[rSCAN] calcium diiodide, two-dimensional crystal: E_vac − E_VBM = 7.11 eV
[PBEsol] CrNiB₈ [C2/m]: calculated density = 4.377 g/cm³, mean nearest-neighbor separation = 1.790 Å, lattice parameter a = 7.222 Å, b-axis lattice constant = 2.960 Å, unit-cell parameter c = 7.055 Å, cell angle beta (conventional cell) = 97.30 °